DFT results

We ran rev-vdW-DF2 on ordered Ta0.5Nb0.5As (space group Pc, #7) and found that its formation energy per atom is -0.62 eV/atom.
When Sc4Ga3Si5 (space group Cm, #8) is calculated with PBEsol, the formation energy per atom is -0.54 eV/atom.
When Sc4S3O3 (space group C2, #5) is calculated with LDA (remark: doubtful: it includes the strain energy of another functional's geometry), the formation energy per atom is -2.92 eV/atom.
When BaMgCu2V2O8 (space group P-3, #147) is calculated with r2SCAN, the formation energy per atom is -2.40 eV/atom.